First-principles data

DFT (r2SCAN) predicts that GaPtLa (Pnma) has a percent change of axes for 1 percent of volume (a) of 0.46, a percent change of axes for 1 percent of volume (b) of 0.23 and a percent change of axes for 1 percent of volume (c) of 0.31. DFT (r2SCAN) gives Nb₄MgO₁₀ (P1) (at 300 K) a lattice thermal conductivity of 6.0 W/(m K), an isotopically pure lattice thermal conductivity of 6.0 W/(m K), a lattice thermal conductivity in 100 nm grains of 3.9 W/(m K), a lattice thermal diffusivity of 2.3 mm²/s, an isochoric heat capacity of 2.63 MJ/(m³ K) and a heat capacity weighted anharmonic linewidth percent of frequency of 1.7.